[PBEsol+SOC] hcp Cd [P63/mmc], +3% shear strain between [0001] and [11-20]: computed band gap E_g = 0.0 eV [expt.: unstrained Cd (P63/mmc): band gap 0 eV (a metal, no gap)]
[DFT-PBEsol] O3-type sodium cobalt oxide: bulk modulus K = 154 GPa
[B3LYP] Na2LiY3S6 [C2/m, #12]: computed band gap E_g = 3.6 eV
[PET-OMAD-S (machine-learned potential)] MoZr2C2N [P3m1, #156]: mean atomic volume = 12 Å3/atom